Calculated properties

r2SCAN run on YScMo2 (P4mm) finished: reflectivity for light of wavelength 450 nm = 50 %, reflectivity for light of wavelength 550 nm = 53 %, reflectivity for light of wavelength 633 nm = 53 %, reflectivity for light of wavelength 650 nm = 54 %
r2SCAN run on tetragonal AgMnY2 (#123) finished: Y–Mn nearest-neighbor distance = 3.12 Å, Y–Ag nearest-neighbor distance = 3.15 Å